La2ZnN2 in I4/mmm was studied in r2SCAN, where its average net Bader charge per La atom equals 1.64 e, its average net Bader charge per Zn atom equals 0.02 e and its average net Bader charge per N atom equals -1.66 e.

Within r²SCAN+U, Na3NpCl6 in R-3 is found to have an average net Bader charge per Na atom of 0.89 e, an average net Bader charge per Np atom of 2.12 e and an average net Bader charge per Cl atom of -0.80 e.

Within r²SCAN+rVV10, TlAuSnTe2 in P2/c is found to have an average net Bader charge per Tl atom of 0.45 e, an average net Bader charge per Au atom of -0.42 e, an average net Bader charge per Sn atom of 0.77 e and an average net Bader charge per Te atom of -0.40 e.

Pd8AuIn2 in C2/m was studied in r2SCAN, where its average net Bader charge per Pd atom equals -0.18 e, its average net Bader charge per Au atom equals -0.20 e and its average net Bader charge per In atom equals 0.81 e.

Within r2SCAN, GdY3Ag4 in P4/mmm is found to have an average net Bader charge per Gd atom of 1.39 e, an average net Bader charge per Y atom of 1.59 e and an average net Bader charge per Ag atom of -1.54 e.

Ca2Pt3Ga5 in Ibam was studied in r2SCAN, where its average net Bader charge per Ca atom equals 1.43 e, its average net Bader charge per Pt atom equals -1.34 e and its average net Bader charge per Ga atom equals 0.23 e.

Within r2SCAN, MnCoGa2 in P4/mmm is found to have an average net Bader charge per Mn atom of 0.44 e, an average net Bader charge per Co atom of -0.21 e and an average net Bader charge per Ga atom of -0.11 e.

VSiTe in P4/nmm was studied in r²SCAN+rVV10, where its average net Bader charge per V atom equals 1.03 e, its average net Bader charge per Si atom equals -0.42 e and its average net Bader charge per Te atom equals -0.61 e.

SrPt2InSb in P21/m was studied in r2SCAN, where its average net Bader charge per Sr atom equals 1.45 e, its average net Bader charge per Pt atom equals -1.15 e, its average net Bader charge per In atom equals 0.47 e and its average net Bader charge per Sb atom equals 0.38 e.

Within r2SCAN, Ca2Cu4AgGa3 in P-4m2 is found to have an average net Bader charge per Ca atom of 1.42 e, an average net Bader charge per Cu atom of -0.45 e, an average net Bader charge per Ag atom of -0.43 e and an average net Bader charge per Ga atom of -0.21 e.

Within r²SCAN+rVV10, C10H10Br4I2N2O2U in P-1 is found to have an average net Bader charge per Br atom of -0.64 e.

Within r2SCAN, Ce2CoIn8 in P4/mmm is found to have an average net Bader charge per Ce atom of 1.20 e, an average net Bader charge per Co atom of -0.43 e and an average net Bader charge per In atom of -0.25 e.